amorphous InGaZnO4, O atom (bonded to 1 In, 1 Ga and 2 Zn; 3.21 Å from the defect) at an O vacancy (charge +2; the missing O was bonded to 2 Ga and 1 Zn; nearest metals Ga at 2.1 Å, Zn at 2.2 Å, Ga at 2.6 Å, Zn at 3.0 Å and In at 3.2 Å); LAK on r2SCAN geometries (remark: such values missed their lab check; a learned potential made the glass); ¹⁷O quadrupolar coupling constant C_Q: -2.66 MHz